First-principles data

delafossite silver indium oxide [R-3m] / PBEsol, with HSE06's band energies / acoustic-mode share of the resistance to electron transport, to the nearest 5 percent: 0.00 % / electron momentum scattering time: 73 fs / best-axis electron mobility from a full-matrix-element calculation: 470 cm2/V·s / abs(S) at ne = 10¹⁸ cm⁻³ (same model): 300 uV/K / electron density-of-states effective mass (HSE06): 0.33 m_0 / ab-plane electron mobility μe for tetragonal, trigonal or hexagonal symmetry: 330 cm2/V·s
Mn3Al2Si4 [I4/mmm] / r2SCAN+rVV10 / volume: 11.7 Å^3/atom
AgB2K2LaO6 [P21/c] / DFT-r2SCAN / enthalpy of formation: -2.41 eV per atom
S5V3 [C2/m] / time-dependent r2SCAN / main peak position of the TDDFT energy-loss function: 21.9 eV
TcW [P42/mmc], (102) slab / DFT-r2SCAN / surface formation energy: 3.35 J m⁻²
BaFe2O4 (barium monoferrite) [P21] / r2SCAN+U / modulus of rigidity: 28 GPa / elastic modulus: 74 GPa
InAl3As4 [P-43m] / r2SCAN+rVV10 / volume: 23.9 Å^3/atom
La2Y [P63/mcm] / DFT-PBEsol / total magnetic moment per atom: 0.00 μ_B/atom
Na2CuTiO4 [P-1] / derived from displacements and Berry phases for the dielectric response (r2SCAN+U) / frequency of the softest polar mode: 111 cm-1
H2N5TaZr5 [R3m] / DFT-r2SCAN / compression modulus: 246 GPa
Bi2Se3 (dibismuth triselenide) [P-3m1] / HSE06+D3 / total magnetic moment per atom: 0.00 μ_B/atom
Al3C2O5Sc3 [P63/mmc] / r2SCAN+rVV10 / compression modulus: 197 GPa
As3Bi9Sb4 [R3m] / r2SCAN+rVV10 / calculated Eg: 0.00 eV
AlGaI3Tl [P21/m], (010) slab / r2SCAN+rVV10 / surface formation energy: 0.24 J m⁻²
GeInTe [R-3m], (0001) slab / r2SCAN+rVV10 / surface formation energy: 0.13 J m⁻²
GeMg13O12 [R-3m] / r2SCAN, for the best-conducting or the mean polarisation / threshold energy for interband transitions to give ε″ = 1 (most conductive or averaged polarisation): 1.79 eV / energy of the first plasmon for the polarisation of highest conductivity or averaged over polarisations: 1.69 eV